r²SCAN+rVV10 gives CdSbAs (P3m1) a volume of 24.4 Å³/atom.